formula, symmetry, system, theory, density of states within about 0.2 eV of the Fermi energy [states/eV per atom]
NbZrSr₂O₆, "P4/mmm, No. 123", -, DFT (r2SCAN), 0.234
Sn₂In₂Ag₂Au₃, "Imm2, No. 44", -2.25% biaxial strain parallel to (100), DFT (LDA), 0.366